Simulation summary

We ran DFT-r2SCAN on Rb2NiP2 (Cmcm) and found that its high-frequency dielectric constant is 6.86.